According to r2SCAN, Hf₂Cu₂GeSiSb₂ in P4̄m2 has a C33 of 129.9 GPa, a C44 of 54.86 GPa, a Voigt-Reuss-Hill Poisson ratio ν_VRH of 0.290, a polycrystalline P-wave velocity of 4.398 km/s, a transverse acoustic velocity v_T in polycrystalline form of 2.393 km/s and a Debye temperature (elastic) of 301.6 K.